Calculated properties

compound & space group & system & functional & remark & result \\
\hline
Ga2Se2Te & I41md, #109 & uniaxially strained by +0.5% along [001] & r2SCAN meta-GGA & without LO-TO splitting & highest optical phonon frequency at Γ 285 1/cm \\
Cl6In2LaNa & R3, #146 & - & DFT (PBEsol) & - & second-order elastic constant C44 6.12 GPa; ν_VRH 0.362; isotropic aggregate V_P 2.588 km s⁻¹; S-wave velocity of the polycrystalline material 1.204 km s⁻¹; Debye temperature Θ_D from the average sound velocity 128.7 K \\